Computed values

Within DFT-PBEsol, intermetallic VNi3 [P63/mmc] is found to have a DOS within ~0.4 eV of E_F of 0.900 states/eV per atom, a G_VRH of 107.0 GPa, a VRH Young's modulus of 279.8 GPa, a stiffness matrix element C11 of 422.1 GPa, a stiffness matrix element C12 of 169.2 GPa and a stiffness matrix element C13 of 139.3 GPa. Pd substituting for Ti in rock-salt TiN [Fm-3m] (12.5% Pd) was studied in DFT (LDA), where its DOS within ~0.4 eV of E_F equals 0.576 states/eV per atom. Within DFT-r2SCAN, WNi3Ru [Cm] is found to have a DOS within ~0.4 eV of E_F of 1.178 states/eV per atom and an excess enthalpy over a mechanical mixture of I4/m WNi4 and I4/m WRu4 of 53.55 meV atom⁻¹. A neutral Mg vacancy (next to 6 Ga and 6 Mg) in Mg2Ga [R32] (24-atom cell) was studied in DFT-r2SCAN, where its DOS within ~0.4 eV of E_F equals 0.374 states/eV per atom. Within DFT-r2SCAN, the point defect V_Fe[0] in intermetallic Sc2FePt [Fm-3m] (periodic cell with 32 atoms) is found to have a DOS within ~0.4 eV of E_F of 0.859 states/eV per atom, a spin polarisation of the electronic states near the Fermi level of -44.66 % and a largest single-site spin moment (m_max) of 1.632 μ_B. Within DFT-HSE06, the point defect Ru_Ti in Ti2AlC MAX phase [P63/mmc] (1 of 16 replaced) is found to have a DOS within ~0.4 eV of E_F of 0.317 states/eV per atom. intermetallic PtCu5 [Cm] was studied in DFT-r2SCAN, where its DOS within ~0.4 eV of E_F equals 0.361 states/eV per atom. The point defect In_Hf in hafnium sulfide (Hf2S) [P63/mmc] (1 of 16 replaced) was studied in DFT (LDA), where its DOS within ~0.4 eV of E_F equals 0.421 states/eV per atom.